## Pb2CdHgSn4Se8 (space group P2/m)
r2SCAN meta-GGA results
remark: doubtful: the cell and its end members may not have kept one structure
mixing energy relative to PbCdSn$_2$Se$_4$ and PbHgSn$_2$Se$_4$ in the Cccm structure: -0.962 meV/atom